HISS predicts that interstitial O near the interface of Al2O3 on Si(001) (7.7 Å into the Si from interface 2, the lower (001) face of Si against Al2O3, bonded to 2 Si at charge 0, Fermi level at the VBM of Si, against O2 molecules) (remark: one site in one model; not converged with the cell's size; not checked against measurements) has a formation energy for a defect charge of 0 of -3.05 eV.
optB88-vdW//rev-vdW-DF2 predicts that CH3O on the θ-CuAl2(101) surface terminated by Al and Cu (remark: the same calculation in rev-vdW-DF2 missed its lab check) has a formation energy relative to CH4(g), H2O(g) and H2(g) of -0.34 eV.
r2SCAN meta-GGA gives (N2)_i in amorphous In–Ga–Zn–O (In:Ga:Zn = 2:1:1) (at a site beside a void where it rests at charge 0 as an N2 molecule, with N bonded to In at 2.51 Å, and N bonded to Zn at 2.38 Å, In at 2.62 Å, Fermi level at the conduction band minimum, against N2 gas) (remark: a learned potential made the glass; not checked against measurements; without dispersion; one site in one model) an energy of formation for charge state 0 of 1.15 eV.
HISS predicts that an O vacancy near the interface of amorphous Y2O3 on amorphous SiO2 (5.3 Å into the amorphous Y2O3 from interface 1, at a site bonded to 3 Y, Fermi level at the VBM of amorphous Y2O3, against O2 molecules) (remark: one site in one model; not checked against measurements) has a formation energy for a defect charge of +1 of 1.93 eV and a formation energy for a defect charge of 0 of 6.61 eV.
rev-vdW-DF2 gives the CCOH adsorbate on Ir(100) (remark: this method missed its lab check) a formation energy relative to CH4(g), H2O(g) and H2(g) of 2.16 eV.
HSE06 hybrid DFT predicts that Si substituting for In near the a-HfO2/a-In3GaZn2O8 interface (0.4 Å into the amorphous In3GaZn2O8 from interface 2, at a site bonded to 6 O, Fermi level at the VBM of amorphous In3GaZn2O8, against Si and tetragonal In) (remark: one site in one model; includes a wider rearrangement of the stack; not converged with the cell's size; a hybrid's energy for a metal is a doubtful reference; not checked against measurements) has a formation energy for a defect charge of +1 of -5.38 eV.
r2SCAN meta-GGA predicts that Ga on Hf's site near the interface of amorphous HfO2 on amorphous InGa3Zn2O8 (2.6 Å into the amorphous HfO2 from interface 2, at a site bonded to 6 O, Fermi level at the VBM of amorphous InGa3Zn2O8, against α-Ga and hcp Hf) (remark: one site in one model; not checked against measurements) has a formation energy for a defect charge of -1 of 7.09 eV.
optB88-vdW//rev-vdW-DF2 predicts that CH3CCH3 on the Mo/Si-terminated (110) surface of tetragonal MoSi2 (remark: the same calculation in rev-vdW-DF2 missed its lab check) has an E_f (vs. CH4(g), H2(g)) of 1.83 eV.
optB88-vdW//rev-vdW-DF2 predicts that CH2* on Rh(111) with C5H5 preadsorbed at 1.9 nm⁻² (cell cross-section 1.57 nm^2) (remark: the same calculation in rev-vdW-DF2 missed its lab check on clean surfaces) has an E_f (vs. CH4(g), H2(g)) of 0.84 eV.
r2SCAN meta-GGA predicts that near-interface Al_Si in SiO2/4H-SiC (polar faces) (3.2 Å into the 4H-SiC from interface 1, the Si face, (0001), of 4H-SiC against SiO2, at a site bonded to 4 C, Fermi level at the VBM of 4H-SiC, against fcc Al and Si) (remark: one site in one model; not checked against measurements) has a formation energy for a defect charge of -1 of 1.65 eV.
r2SCAN meta-GGA gives O-vacancy defect near the interface between Al2SiO5 and GaN(0001) (0.8 Å into the amorphous Al2SiO5 from interface 1, the Ga face, (0001), of GaN against Al2SiO5, at a site bonded to 2 Al + 1 Ga, Fermi level at the VBM of GaN, against O2 molecules) (remark: one site in one model; a lower structure may be missing; not checked against measurements) a formation energy for a defect charge of +2 of 1.28 eV.
HISS predicts that O interstitial near the amorphous HfO2/amorphous In2O3 interface (6.8 Å into amorphous In2O3 from interface 1, bonded to 1 In + 2 O at charge +2 and to 4 In at charge -2, E_F at the VBM of amorphous In2O3, vs O2 molecules) (remark: one site in one model; includes a wider rearrangement of the stack; its depth differs with its charge; not checked against measurements) has a formation energy for a defect charge of -2 of 6.01 eV.